Calculated properties

Sn$_2$TmZn (P4/nmm) by v2-sregTM => net magnetization 0.3 Bohr magnetons per atom
CdSbO3 (R3) by r²SCAN => directionally averaged hole effective mass (harmonic mean) 2.213 m₀, G$_{VRH}$ 14.01 GPa, Young's modulus (Voigt–Reuss–Hill average) 40.49 GPa, stiffness matrix element C11 182.6 GPa, stiffness matrix element C12 172.1 GPa, stiffness matrix element C13 76.58 GPa
InGa6AlN8 (P3m1), neutral Ga vacancy (site 1 of 6), 48-atom cell by r2SCAN+D4 (remark: doubtful: the moment doesn't fit the electron count, so bands are partly filled on this k-mesh) => net magnetic moment of the simulation cell (spin only) 2.84 μ_B, highest spin magnetic moment among all atomic sites 0.693 μ_B
Fe$_4$Hf$_5$Pd (P4/mmm) by PET-OMat-S (machine-learned potential) => B$_0$ 158 GPa
CuSbSe (P2$_1$3), Mn$_{\mathrm{Cu}}$, x_Mn = 12.5% by GGA-PBEsol => cell length a 6.201 angstrom, ⟨d⟩ from the doped site to its 6 NNs 2.502 angstrom, relative change in mean atomic volume -0.755 %
C$_3$Hf$_5$N$_3$Ti (P3m1), neutral V$_{\mathrm{N}}$ (site 1 of 3), 36-site supercell, all Δμ = 0 relative to the elemental phases by SevenNet-0 (machine-learned potential) => ΔE$_f$ 3.1 eV
HfSSeTe$_2$Zr (C2/m) by r2SCAN+D3(BJ) => N(E) within ~0.4 eV of E$_F$ 0.245 states/eV per atom, ΔH$_{mix}$ relative to HfZrSe$_2$Te$_2$ (P$\bar{3}$m1) and HfZrS$_2$Te$_2$ (P$\bar{3}$m1) 0.986 meV per atom
O$_7$SeTe$_2$ (Pmn2$_1$), freestanding sheet, 1 ML by HSE06+D3(BJ) => calculated electronic band gap 4.6 eV
AgF$_6$Sn (P$\bar{1}$), neutral F$_{\mathrm{i}}$, 32 atoms per supercell by HSE => N(E) within ~0.4 eV of E$_F$ 0.274 states/eV per atom
CdMgTe$_3$Zn, (010) surface slab, around 9 Å in thickness, indices relative to the ordered structure's axes, outermost Te exchanged for S by GGA-PBEsol => ionization potential 5.6 eV
C$_3$Cr$_2$NTi$_2$ (R$\bar{3}$m), (11$\bar{2}$0)-oriented surface, film 4.4 angstroms in thickness by r2SCAN+rVV10 => surface energy γ 3.3 J/m²
LuPb$_2$ (I4/mmm), (100)-oriented surface, film 7.7 angstroms in thickness by HSE => N(E) within ~0.2 eV of E$_F$ 0.791 states/eV per atom
NbTa$_2$W$_4$ (Cm), neutral V$_{\mathrm{W}}$ (site 3 of 4), 28-site supercell, all Δμ = 0 relative to the elemental phases by OFR2 (remark: doubtful: it includes the strain energy of another functional's geometry) => ΔE$_f$ 4.0 eV
Co$_2$CuSn$_4$ (R$\bar{3}$m), (10$\bar{1}$1)-oriented surface, film 3.5 angstroms in thickness by r²SCAN => surface energy γ 0.9 J/m²
GaHf$_2$Pt$_9$ (P4/mmm), neutral Pt$_{\mathrm{Hf}}$, 24-site supercell, all Δμ = 0 relative to the elemental phases by HSE (remark: doubtful: it includes the strain energy of another functional's geometry) => ΔE$_f$ 5.7 eV
AuBaMg$_2$Si (I4mm), Cd$_{\mathrm{Au}}$, site fraction 1/5 by r²SCAN => N(E) within ~0.4 eV of E$_F$ 0.389 states/eV per atom
Ag$_2$Mg$_6$Pt (P$\bar{3}$m1), (10$\bar{1}$0)-oriented surface, film 4.1 angstroms in thickness by GGA-PBEsol (remark: doubtful) => N(E) within ~0.2 eV of E$_F$ 0.388 states/eV per atom
AlAu$_2$LaZn, (100) surface slab, ≈8 Å thick, Al → Ge substitution at the outermost Al sites by WC => WF 3.4 eV
AgCaGa$_4$ (C2/m), (110)-oriented surface, film 10.2 angstroms in thickness by v2-sregTM => calculated electronic band gap 0.0 eV
SnTeS4 (P2/m) by LDA => calculated electronic band gap 0.6 eV
Ni$_4$Pt$_3$ (R$\bar{3}$m), (11$\bar{2}$0)-oriented surface, film 6.6 angstroms in thickness by r²SCAN => net magnetization 0.6 Bohr magnetons per atom
C$_2$Hf$_3$N$_5$Nb$_4$ (P1), O$_{\mathrm{N}}$ (site 3 of 5), site fraction 1/10 by GGA-PBEsol => N(E) within ~0.4 eV of E$_F$ 0.315 states/eV per atom
S$_4$SnV (Imma), (110)-oriented surface, film 9.8 angstroms in thickness by r²SCAN (remark: doubtful) => spin polarization near the Fermi level 42.28 %
Cu$_3$Ge$_2$Sr (P6$_3$/mmc) by r²SCAN => N(E) within ~0.4 eV of E$_F$ 0.379 states/eV per atom
AsBiLaNi$_2$ (P4/nmm) by r²SCAN (remark: doubtful) => N(E) within ~0.2 eV of E$_F$ 0.446 states/eV per atom
Ag$_2$CoF$_7$Sc (Imma), Cl$_{\mathrm{F}}$ (next to 1 Sc), site fraction 1/28 by r²SCAN (remark: not the ground state; doubtful: a label or description may not fit the structure that was computed) => mean separation between the doped site and its nearest neighbour (NN) 2.510 angstrom
Cd3Zn3Se5Te (Cm), neutral Te-on-Se antisite (site 2 of 5), 36-atom cell by r²SCAN => mean radial shift ⟨Δr⟩ of the defect's first neighbours (negative if inward) 0.135 angstrom, maximum host-atom displacement 0.136 angstrom
ordered Mg$_{0.4}$Cd$_{0.6}$S (R$\bar{3}$m), (11$\bar{2}$0)-oriented surface, film 7.5 angstroms in thickness by HSE => calculated electronic band gap 1.7 eV
Al$_3$As$_2$InP$_2$ (Cm), (010)-oriented surface, film 6.0 angstroms in thickness by GGA-PBEsol => conduction band minimum below the vacuum level 5.0 eV
Al$_2$AsGa$_4$P$_4$Sb (Cmmm) by r²SCAN => N(E) within ~0.4 eV of E$_F$ 0.416 states/eV per atom
Cd2HgTe3 (P-4m2), neutral Cd vacancy (site 2 of 3), 24-atom cell by v2-sregTM (remark: doubtful) => net magnetic moment of the simulation cell (spin only) 0.306 μ_B, highest spin magnetic moment among all atomic sites 0.036 μ_B
GaPtZr$_4$ (I422) by GGA-PBEsol => stiffness matrix element C33 165.1 GPa, stiffness matrix element C44 43.61 GPa, ν (Hill average) 0.404, longitudinal sound velocity v$_l$ (polycrystalline) 4.362 km/s, transverse sound velocity v$_t$ of the polycrystalline aggregate 1.748 km/s, Debye temperature Θ$_D$ from the average sound velocity 218.4 K